Calculated properties

Within PBEsol, tetragonal mercury(II) cyanamide [I-42d, No. 122] (remark: without LO-TO splitting) is found to have a highest-frequency Γ mode without LO–TO splitting of 2029 cm^-1.
Within PBEsol, orthorhombic Ga2AlPN2 [Imm2, No. 44] (remark: without LO-TO splitting) is found to have a highest-frequency Γ mode without LO–TO splitting of 605 cm^-1.